Calculated properties

optB88-vdW//rev-vdW-DF2 gives CH<sub>2</sub>CHCH* → CHCHCH* + H* on Rh(211) (remark: the same calculation in rev-vdW-DF2 missed its lab check) an activation barrier from the adsorbed reactant of 0.57 eV.
r2SCAN meta-GGA predicts that cerium-doped R3m InGaZnO<sub>4</sub> with a dopant concentration of 1.4×10²¹ cm⁻³ (11.1% of the gallium sites) (layered Ga/Zn ordering, periodically repeated neutral impurities, r2SCAN lattice of the pure host crystal, spin-orbit coupling not included) (remark: not checked against measurements; dopant states pin the Fermi level, so the carrier count is an estimate) has a shift on doping of the lowest level into which the conduction band edge splits (majority spin) of 0.076 eV, a spectral weight of the lowest level into which the conduction band edge splits (majority spin) of 80 %, a shift on doping of the second-lowest level into which the conduction band edge splits (majority spin) of 0.892 eV and a spectral weight of the second-lowest level into which the conduction band edge splits (majority spin) of 11 %.
r2SCAN+rVV10 gives polar orthorhombic (Pca21) ZrO<sub>2</sub> with Y on 6.25% of the cation sites and compensating vacancies on 1.56% of the O sites ((001) epitaxial film, biaxial strain of +2%, alloy modelled by one Zr<sub>30</sub>Y<sub>2</sub>O<sub>63</sub> SQS, spatially uniform switching via a tetragonal structure) (remark: the tetragonal structure is no minimum here, so the path may pass by others) a mean travel of the anions relative to the cations of 0.485 Å and an effective charge of an anion over its travel of -1.88 e.
BEEF-vdW on rescaled rev-vdW-DF2 geometries gives Al_Si in NiSi<sub>2</sub>(111) (Si termination, depth 3.0 Å) (remark: the same calculation in rev-vdW-DF2 missed its lab check on pure metals) a substitution energy (Al taken from solid Al, Si returned to solid Si) of -0.81 eV and a segregation energy (from the like site 4.6 Å deep, negative if this site is favored) of -0.03 eV.
r2SCAN+rVV10 predicts that initially clean Ru(0001) after adsorption of 11.9 H atoms per nm² (in-plane supercell area: 0.76 nm2) has a mean Bader charge (added H bonded to 3 Ru, in an fcc hollow) of -0.27 e and a mean H-Ru bond length (added H bonded to 3 Ru, in an fcc hollow) of 1.880 Å.
DD-PBE0 gives a-InGaZnO<sub>4</sub> with interstitial Cl (at a site where it rests at charge -1 as a chloride ion, with Cl bonded to In at 2.65 Å, Zn at 2.75 Å, Zn at 2.75 Å, In at 2.95 Å, Fermi level at the conduction band minimum, against ½Cl2) (remark: a learned potential made the glass; not checked against measurements; one site in one model) a formation energy (charge -1) of -1.32 eV.
B3LYP-D4/C-PCM predicts that the first transition state in the aqueous cleavage of the Si-H bond of Si(GeH3)(SiH3)2-H (a cluster model of SiGe) by water (3 further explicit waters, in pure water, associative path; at this point: Si-O forms and 2 H transfers) has a Si-H distance (bond to the leaving group) of 1.488 Å, a magnitude of the imaginary frequency of 511 cm-1, a Si-O distance (forming bond) of 1.827 Å and an angle between the forming bond and the bond to the leaving group of 95 degrees.
r2SCAN+rVV10 gives an unsupported (100) nanosheet comprising 8 cationic layers of t-Hf<sub>0.5</sub>Zr<sub>0.5</sub>O<sub>2</sub> (P42/nmc) (indices based on a 3.6 × 3.6 × 5.2 Å unit cell, layered Hf/Zr ordering, 5 adsorbed H<sub>2</sub>O per face, 37 Å² surface cell) (remark: not checked against measurements; some molecules are loosely bound and turn easily; sensitive to the arrangement of H) a change from the bulk in the spacing between cation layers 1 and 2 (counted from the face with the higher vacuum level) of -9.6 %, a change from the bulk in the spacing between cation layers 2 and 3 (counted from the face with the higher vacuum level) of 6.2 %, a change from the bulk in the spacing between cation layers 3 and 4 (counted from the face with the higher vacuum level) of -4.5 %, a change from the bulk in the spacing between cation layers 4 and 5 (counted from the face with the higher vacuum level) of 4.8 %, a change from the bulk in the spacing between cation layers 5 and 6 (counted from the face with the higher vacuum level) of -6.1 % and a change from the bulk in the spacing between cation layers 6 and 7 (counted from the face with the higher vacuum level) of 12.2 %.
scalar-relativistic PBE0 gives the He–Br pair (neutral atoms, isolated) (energies in the center-of-mass system, collision at zero impact parameter, lowest state found) (remark: not checked against measurements) a distance of closest approach (at 1 eV) of 1.806 Å, a distance of closest approach (at 3 eV) of 1.493 Å, a distance of closest approach (at 10 eV) of 1.148 Å, a distance of closest approach (at 30 eV) of 0.857 Å, a distance of closest approach (at 100 eV) of 0.608 Å and a distance of closest approach (at 300 eV) of 0.4056 Å.
optB88-vdW//rev-vdW-DF2 gives SiSiSi* → Si<sub>2</sub>* + Si* on Ir(211) (remark: not checked against measurements; an adsorbate's atoms are at most weakly bonded to each other) a reaction energy (each species adsorbed separately) of 0.43 eV.
harmonic transition-state theory on optB88-vdW//rev-vdW-DF2 gives the surface reaction W(CO)<sub>3</sub>_ads → W(CO)<sub>2</sub>_ads + CO_ads on tetragonal WSi<sub>2</sub>(112), Si termination (remark: the same calculation in rev-vdW-DF2 missed its lab check on barriers) a log10 of the forward rate constant in s⁻¹ (200 °C) of 4.5, a log10 of the forward rate constant in s⁻¹ (300 °C) of 5.9, a log10 of the forward rate constant in s⁻¹ (400 °C) of 6.9 and a log10 of the backward rate constant in s⁻¹ (300 °C, per site at unit coverages) of 9.6.
r2SCAN+rVV10 gives a substrate-free ultrathin film of anatase-type TiO<sub>2</sub> (parent space group I41/amd, (110) orientation, 8 cation layers) (uncovered surfaces) (remark: not checked against measurements) a mean bond length in cation layer 1 (counted from the surface, mean of both faces) of 1.811 Å, a mean bond length in cation layer 2 (counted from the surface, mean of both faces) of 1.956 Å, a mean bond length in cation layer 3 (counted from the surface, mean of both faces) of 1.929 Å and a mean bond length in cation layer 4 (counted from the surface, mean of both faces) of 1.945 Å.
ωB97X-D3(BJ) gives the reactant-side complex in the gas-phase protolytic ligand exchange RhCl(CO)<sub>2</sub> + CH<sub>3</sub>CH(CH<sub>3</sub>)OH → Rh(CH<sub>3</sub>CH(CH<sub>3</sub>)O)(CO)<sub>2</sub> + HCl (S = 0) a Rh-Cl distance (bond that the reaction breaks) of 2.32 Å, a Rh-Cl Mayer bond order (bond that the reaction breaks) of 0.70, a H-O distance (bond that the reaction breaks) of 0.98 Å, a H-O Mayer bond order (bond that the reaction breaks) of 0.90, a Rh-O distance (bond that the reaction forms) of 2.14 Å and a Rh-O Mayer bond order (bond that the reaction forms) of 0.32.
r2SCAN + transition-state theory with r2SCAN vibrations gives the Mo adatom on Mo/Si-terminated A15 Mo3Si(211) (bulk-truncated surface, most stable termination) (remark: this method missed its lab check on pure metals' adatoms; this ideal face wouldn't be stable in equilibrium) a log10 of the defect's own diffusion coefficient in cm²/s at 300 °C (along [01-1]) of -17.2, a log10 of the surface mass-transport diffusivity δD in cm³/s at 100 °C (along [01-1], stoichiometric crystal) of -45.3, a log10 of the surface mass-transport diffusivity δD in cm³/s at 300 °C (along [01-1], stoichiometric crystal) of -32.9 and a log10 of the surface mass-transport diffusivity δD in cm³/s at 400 °C (along [01-1], stoichiometric crystal) of -29.5.
LC-ωPBE-D3(BJ)/SMD//B3LYP-D4 with no outer waters gives the aqueous conversion of [Zn(NH3)5]²⁺ (trigonal bipyramidal, singlet) to [Zn(NH3)5(H2O)]²⁺ (octahedral, singlet) (any H2O consumed or released counted as liquid water) (remark: not checked against measurements) a standard Gibbs energy change at 25 °C of 14.8 kJ/mol.
HSE06 ΔSCF on r2SCAN+rVV10 geometries gives a surface Al atom (bonded to 3 O, and to F of the adsorbate; 0.3 Å above the adsorbate-free surface's top heavy atom; one of 2 alike) beside the adsorbed product of the step MoF6 → MoF5* + F* on clean α-Al<sub>2</sub>O<sub>3</sub>(0001) surface (θ = 0.73 nm⁻²) (remark: its lab check passed, but had no case like this; its calibration, in a metal, may not carry over; the product may have lower forms) a core-level Al 2p3/2 binding energy (from the vacuum level of the adsorbate-free surface, calibrated to one measured line) of 79.12 eV.